Calculations on Ti(OiPr)4 adsorbed on fluorinated bixbyite In2O3(111), with 3.4 bridging F per nm² (coverage 0.56 × 10¹⁴ cm⁻², molecular state) with r2SCAN+rVV10 (remark: not checked against measurements; a bond of the surface opens) yield a ΔE_ads (negative means binding) of -2.92 eV.

With r2SCAN-D4/SMD//B3LYP-D4, we obtain for the aqueous cleavage of the Ti-N bond of TiF3-NH2 (a cluster model of the oxidised surface of a nitride of Ti) by HF2⁻ (3 further explicit waters, etchant at 1 mol/L, a path on which the metal first binds the new group) (remark: this method missed its lab check; another path, with a much lower barrier, may be taken instead; the metal has fewer neighbors than in many solids, so may react far more easily than its film; the metal may hold too few waters; ωB97M-V's barriers on metals are below measured ones) an effective activation Gibbs energy at 25 °C (maximum rise above the lowest preceding minimum, reactants included) of 46.4 kJ mol⁻¹ and a log₁₀(k_TST/s⁻¹) per bond (25 °C, [etchant] = 1 M) of 4.7.